With DD-RSH-CAM, we obtain for Cr on In's site in Ag2InAlSe4 in I-4 an acceptor ionization energy (0/-1) of 0.83 eV and a trap depth E$_{c}$ − E$_{t}$ (0/-1) of 1.27 eV.
With HSE06 + spin-orbit coupling, we obtain for hole transport in Rb$_{2}$LaNb$_{2}$O$_{7}$Cl in P4/mmm a (S²σ/τ)_max at T = 300 K of 20 ×10¹⁰ W/(m K² s), a (S²σ/τ)_max at T = 600 K of 31 ×10¹⁰ W/(m K² s) and a (S²σ/τ)_max at T = 900 K of 40 ×10¹⁰ W/(m K² s).
Calculations on Im-3m Mo(100) on R3m GeTe(11-20) with r2SCAN+rVV10 with HSE06 band edges (remark: this method failed a lab check: a barrier's change between two metals on one substrate) yield a Schottky barrier to the valence band of -0.07 eV.
Calculations on Co4B6O13 in I-43m (at 300 K) with r2SCAN+U yield a phonon frequency below which 50% of the heat is carried of 77 cm^-1 and a phonon frequency below which 90% of the heat is carried of 156 cm^-1.
With r2SCAN+rVV10 and r2SCAN, we obtain for Sr4Te3S in P2/c a m* (hole polaron) of 0.79 mₑ.
With r2SCAN+rVV10 with HSE06 band edges, we obtain for Ba$_{2}$BiSbO$_{6}$(11$\bar{2}$0) deposited on TiPtGe(110) (remark: this method missed its lab check) a conduction band offset of Ba$_{2}$BiSbO$_{6}$ with respect to TiPtGe of -0.17 eV.
Calculations on tetragonal AIS with MS2 yield a calculated bandgap energy of 0.7 eV. When AgInS2 (I-42d) is measured, the band gap is 1.9 eV (chalcopyrite, 298 K, low-temperature form).
Calculations on the LiAlO$_{2}$(100) (γ-LiAlO2 type)/K(110) interface with r2SCAN+rVV10 with HSE06 band edges yield a Schottky barrier to the conduction band of 1.92 eV.
Calculations on Y$_{2}$FeAuC (yttrium iron gold carbide) in P4/mmm with r2SCAN + spin-orbit coupling yield a magnetocrystalline anisotropy energy per unit volume of -0.44 MJ/m³ and a magnetocrystalline energy of -0.26 meV per magnetic atom.
Calculations on Bi-site Sn (SnBi) in Bi$_{2}$MgO$_{4}$ (bismuth magnesium oxide) in C2/m (in the growth that favours it most) with r2SCAN with HSE06 band edges yield a defect formation energy at the valence band maximum (q = +1) of -0.48 eV.
Calculations on La4Mg3Co2 in P2/m with DFT (r2SCAN) yield a mean spins by Hirshfeld partitioning (Co) of 1.16 μB.
Calculations on the SrO-terminated SrTiO$_{3}$(001) (cubic perovskite type)/Sb(0001) interface with r2SCAN+rVV10 yield an interface distance d$_{int}$ of 3.25 Å.
Calculations on Ca$_{5}$Cu$_{6}$O$_{12}$ (calcium copper oxide) in P2/c with hybrid DFT (HSE06) yield a magnitude of the largest Cu magnetic moment within atomic spheres of 0.72 μB and a magnitude of the largest O magnetic moment within atomic spheres of 0.14 μB.
With DFT (r2SCAN), we obtain for SrPtAuSb$_{2}$ (strontium platinum gold antimonide) in P2$_{1}$/m a V$_{zz}$(Au) of -3.80 ×10²¹ V/m², an EFG asymmetry parameter η at the Au site of 0.27, a magnitude of the Au quadrupole coupling constant of 50.2 MHz and a highest ν$_{NQR}$(Au) of 25.4 MHz.
Calculations on Mg$_{2}$SeS in P3m1 with DFT (r2SCAN) (remark: signs depend on the cell's orientation) yield a second harmonic generation (SHG) coefficient d$_{33}$ of -0.34 pm/V.
With GW (G0W0@HSE06), we obtain for Cu$_{3}$AsO$_{4}$ in I$\bar{4}$2m a calculated E$_{g}$^dir of 1.25 eV.